{"formula": "RbZn4As3", "sg": "P4/mmm", "case": "gap: HSE06, wavelength: 589, thickness: 500", "xc": "r²SCAN with independent particles and HSE06's gap, at long wavelengths", "n(0) (IPA)": 3.18, "long-wavelength birefringence in the independent-particle approximation": 0.116}
{"formula": "In2TiTeO8", "sg": "P2, No. 3", "xc": "DFT-r2SCAN", "shear modulus G [GPa]": 77, "modulus of elasticity in tension [GPa]": 202}
{"formula": "PbBiO2F", "sg": "P3m1, No. 156", "xc": "rev-vdW-DF2", "ρ [g/cc]": 9.05, "energy above the convex hull of competing phases [meV per atom]": 9}
{"formula": "K3Cl7", "sg": "C2/m, No. 12", "xc": "DFT-r2SCAN", "magnetic moment [μB per atom]": 0.0}
{"formula": "Sr2NiIrO6", "sg": "C2/m, No. 12", "xc": "DFT-r2SCAN", "computed minimum vertical gap between the valence and conduction bands [eV]": 0.80}
{"formula": "ordered LiTa0.5Nb0.5O2", "sg": "I-4m2, No. 119", "xc": "DFT-r2SCAN", "magnetic moment [μB per atom]": 0.0}
{"formula": "AgPdF3", "sg": "Imma, No. 74", "xc": "DFT-r2SCAN", "maximum local magnetic moment [μ_B]": 1.29, "saturation magnetization [T]": 0.00, "E(lowest non-FM order) − E(FM) [meV per magnetic atom]": -193}
{"formula": "CaBiBr2", "sg": "P-3m1, No. 164", "xc": "DFT-HSE06", "computed minimum vertical gap between the valence and conduction bands [eV]": 1.10}
{"formula": "Mn4F11", "sg": "P1, No. 1", "xc": "r²SCAN+U", "volume [Å³/atom]": 14}
{"formula": "Li2SiO3", "sg": "C2221", "xc": "DFT-HSE06", "computed minimum vertical gap between the valence and conduction bands [eV]": 7.54}
{"formula": "Co5Ni3B7", "sg": "Pmm2, No. 25", "xc": "DFT-r2SCAN", "maximum local magnetic moment [μ_B]": 0.93, "saturation magnetization [T]": 0.00, "absolute DOS spin polarization at E_F [%]": 0.0, "E(lowest non-FM order) − E(FM) [meV per magnetic atom]": -22}
{"formula": "YFe3Ir2", "sg": "P6/mmm, No. 191", "xc": "DFT-PBE", "volume [Å³/atom]": 16}
{"formula": "Ni2Ga", "sg": "Pnma", "case": "no spin", "xc": "DFT-PBE", "formation energy from the elements [eV per atom]": -0.3}
{"formula": "CeAlSi", "sg": "I41md, No. 109", "xc": "DFT-PBE", "volume [Å³/atom]": 22}
{"formula": "La2Co15Ni2", "sg": "R-3m, No. 166", "xc": "DFT-r2SCAN", "maximum local magnetic moment [μ_B]": 1.92, "saturation magnetization [T]": 1.21, "absolute DOS spin polarization at E_F [%]": 66}
{"formula": "K2Ag2GeS4", "sg": "I222, No. 23", "xc": "DFT-HSE06", "magnetic moment [μB per atom]": 0.0}